Simulation summary

rev-vdW-DF2 run on reaction cyclo[CH(SiCl3)CHCHCHCH]* → (Cp)* + SiCl3* on Ni/Si-terminated NiSi(010) (axes b < a < c) (remark: this method missed its lab check) finished: ETS − EIS, with the adsorbed reactant as initial state = 1.77 eV, transition-state energy relative to the gas-phase reactant = -0.52 eV